DFT results

formula & space group & case & theory & surface energy [J/m²] \\
\hline
half-Heusler ScNiSb & F-43m & (210) surface, no spin & r²SCAN & 1.6 \\